Within r2SCAN, Hf$_2$ON$_2$ (P1) is found to have a mean atomic volume of 12.7 A^3/atom.

CsMnCl$_3$·2H$_2$O (Pcca) was studied in r2SCAN+U, where its hole effective mass along b equals 7.1 m_0.

SnGa$_5$Ag (P4/mmm) was studied in r2SCAN, where its mean Bader charge on silver atoms equals -0.25 e, its mean Bader charge on gallium atoms equals 0.02 e and its mean Bader charge on tin atoms equals 0.13 e.

Al$_7$Fe$_5$Sc (Imm2) was studied in r2SCAN, where its mean atomic volume equals 14.1 A^3/atom.

Within r2SCAN, pyrochlore Sn$_2$Eu$_2$O$_7$ is found to have a m*$_{DOS}$ (electrons) of 3.5 m_0, a conduction band effective density of states N$_c$ at room temperature of 1.6e+20 per cm³, an energy difference from the first conduction band to the next with the same spin of 0.05 eV, an energy of the opposite-spin conduction band minimum above the CBM of 2.90 eV, a hole effective mass of 17 m_0 and a hole density-of-states effective mass of 17 m_0.

Rh$_6$Ni$_2$Nb (C2/m) was studied in r2SCAN, where its magnetic moment at the Nb site equals -0.08 Bohr magnetons and its magnetic moment at the Ni site equals 0.57 Bohr magnetons.

Within r2SCAN, CaNaF$_4$ (C2/m) is found to have an energy distance to the opposite-spin VBM of 0.16 eV.

Within r2SCAN, hexagonal DyO$_3$H$_3$ (P6$_3$/m) is found to have a second-order elastic constant C$_{11}$ of 123 GPa, a second-order elastic constant C$_{12}$ of 50.1 GPa, a second-order elastic constant C$_{13}$ of 66.3 GPa, a second-order elastic constant C$_{33}$ of 190 GPa and a second-order elastic constant C$_{44}$ of 31.8 GPa.